Calculated properties

Q: What does TASK give for Ca2Zn4S5Se (P3m1)?
A: The conduction-band effective mass is 0.28 m₀.

Q: What does r²SCAN+D4 give for Ca2CdI6 (P-31m) (remark: doubtful)?
A: The conduction-band effective mass is 0.60 m₀.

Q: What does vdW-DF-cx give for SrN3Br (P21/m)?
A: The conduction-band effective mass is 1.35 m₀.

Task: estimate the r2SCAN result for BaPtSO6 (P312).
Answer: conduction-band effective mass 2.19 m₀

Q: What does TASK give for BaSrGe (F-43m)?
A: The conduction-band effective mass is 0.92 m₀.

Q: What does r2SCAN give for Cu2InAlS4 (I-42m)?
A: The conduction-band effective mass is 0.20 m₀.

Q: What does HSE06 give for CuAgCdSnS4 (I-4)?
A: The conduction-band effective mass is 0.15 m₀.

Q: What does r2SCAN give for LiLa2CuO2Se2 (P-4m2)?
A: The conduction-band effective mass is 0.51 m₀.

Task: estimate the LDA result for Rb2MgCdAs2 (P-4m2).
Answer: conduction-band effective mass 0.08 m₀

Q: What does LDA give for NaLaHfSnO6 (R3)?
A: The conduction-band effective mass is 0.59 m₀.

Q: What does r2SCAN give for BaCaLaNbO6 (I-4) (remark: doubtful)?
A: The conduction-band effective mass is 1.73 m₀.

Q: What does mBJ give for Al2NP (Pmn21) (remark: doubtful)?
A: The conduction-band effective mass is 0.34 m₀.

Task: estimate the PBEsol result for MgIn2Se2Te2 (P1).
Answer: conduction-band effective mass 0.13 m₀

Task: estimate the GAM result for LiCdAlTe3 (Cm).
Answer: conduction-band effective mass 0.17 m₀

Q: What does r²SCAN+D3(BJ) give for AgAl3P2Se2 (P-4m2)?
A: The conduction-band effective mass is 0.40 m₀.

Q: What does PBEsol give for KLiMgTe2 (I-4m2)?
A: The conduction-band effective mass is 0.20 m₀.

Task: estimate the r²SCAN+D4 result for Na4TlI5 (Immm).
Answer: conduction-band effective mass 0.89 m₀

Q: What does r²SCAN+rVV10 give for Al2PSbO8 (Cmmm)?
A: The conduction-band effective mass is 0.36 m₀.

Task: estimate the HISS result for AgCuGa2SeSTe2 (P1).
Answer: conduction-band effective mass 0.15 m₀

Q: What does r2SCAN give for Cu2MgSiO4 (C2/m)?
A: The conduction-band effective mass is 0.54 m₀.

Q: What does PBEsol give for YAgSe2 (P-421m)?
A: The conduction-band effective mass is 0.32 m₀.

Task: estimate the HSE06 result for LuGe2NbO8 (I-4) (remark: doubtful).
Answer: conduction-band effective mass 2.37 m₀

Task: estimate the r2SCAN result for BaSr3SbBr5 (Imm2).
Answer: conduction-band effective mass 0.43 m₀

Task: estimate the PBEsol result for K2NbBiO6 (Fm-3m).
Answer: conduction-band effective mass 0.25 m₀